Simulation summary

Within DFT-HSE06, Ni2Co3CuTa2 (#65) is found to have a min. optical phonon freq. at Γ (imag. as negative) of 122.6 cm-1. WCr6Si (#200) was studied in DFT-HSE06, where its polycrystalline Poisson's ratio ν (Hill average) equals 0.324, its isotropic aggregate VP equals 6.870 km s⁻¹, its transverse elastic wave velocity in the polycrystal equals 3.505 km s⁻¹ and its elastic-constant Debye temperature TD equals 511.9 K. Within DFT-PBEsol, ordered Ba0.5Sr0.5In2O4 (#6) is found to have an electron band mass of 0.31 m_e. cubic antiperovskite Ca3GeO (#221) (at a pressure of 2 GPa) was studied in LAK, where its strong-absorption edge at α = 10 × 10⁴ cm⁻¹ equals 1.164 eV, its R at 589 nm equals 33.15 %, its index of refraction at 589 nm equals 3.220, its 589 nm extinction coefficient equals 1.207, its index of refraction at 193 nm equals 1.142 and its 193 nm extinction coefficient equals 1.506. Within DFT (LDA), TaWN2 (P-6m2) (-3.6% biaxial strain in the (0001) plane) is found to have an average volume per atom of 9.6 Å^3/atom. Within DFT-PBEsol, SnGa2ZnN4 (#6) is found to have a calculated electronic band gap of 0.24 eV. Within LDA+SOC, Co6Hf3B3Si2Ge (#42) ((001) biaxial strain, ε = -1.5%) is found to have a density of states within about 0.4 eV of the Fermi energy of 0.512 states/eV per atom, a strain-induced change in total energy of 6.766 meV atom⁻¹ and an avg. in-plane stress (+ = tension) of -6.636 GPa. RuPd2Pt6 (Immm) was studied in DFT-r2SCAN, where its unit-cell edge length a equals 3.922 Å, its lattice parameter b equals 8.277 Å, its unit cell dimension c equals 8.341 Å, its volumetric mass density equals 18.20 g/cm3 and its mean nearest-neighbour (NN) spacing equals 2.732 Å. CdSnPbSe3 (#44) (at the lattice parameters of PbSnZnSe3) was studied in DFT-r2SCAN, where its mean nearest-neighbour (NN) spacing equals 2.841 Å and its mean bond length between the Cd site and its 6 nearest neighbours equals 2.861 Å. SbSO (#139) was studied in DFT-r2SCAN, where its formation enthalpy equals -0.76 eV atom⁻¹. WTa3S6 (#146) (+2.4% uniaxial strain parallel to [11-20]) was studied in DFT-HSE06, where its calculated electronic band gap equals 0.00 eV. Within optPBE-vdW, CoAu4Ni2Cu (P4mm) is found to have a formation enthalpy of 0.10 eV atom⁻¹. Within DFT-r2SCAN, HgRuBa2N (#123) is found to have an average volume per atom of 25.8 Å^3/atom. Mn2V (#227) was studied in LDA (VWN), where its calculated electronic band gap equals 0.00 eV. Within DFT (LDA), ordered Zn0.6Hg0.4S0.8Se0.2 (#119) is found to have a calculated direct band gap of 0.402 eV. Within DFT-r2SCAN, Ba2Pt4In3Ga (P-4m2) is found to have an average volume per atom of 23.9 Å^3/atom. Within SevenNet-0 (machine-learned potential), SnCdAu2S4 (#121) (remark: doubtful: it relaxed to a cell whose proportions differ from the given one's by over 8%) is found to have a formation enthalpy of -0.22 eV atom⁻¹. Within DFT-PBEsol, Al3Ir8Mg4Si (#221) (remark: without LO-TO splitting) is found to have a highest optical phonon frequency at Γ of 408 cm-1. Ir6CrTi (#187) was studied in WC, where its calculated electronic band gap equals 0.00 eV. Pd3La (#194) was studied in DFT-PBEsol (remark: without LO-TO splitting), where its highest optical phonon frequency at Γ equals 167 cm-1. Within TASK, ReCl6 (P-31m) (-2% biaxial strain in the (0001) plane) is found to have a net spin moment of 0.14 μB per atom. Within DFT-r2SCAN, ZrGeO4 (I41/a) (remark: doubtful) is found to have a hole conductivity effective mass (directional harmonic mean) of 1.512 m_e. ordered CuCl0.5I0.25Br0.25 (#82) was studied in AM05, where its hole conductivity effective mass (directional harmonic mean) equals 0.616 m_e. NiPdScZn (#216) was studied in PET-OMat-S (machine-learned potential), where its formation enthalpy equals -0.58 eV atom⁻¹.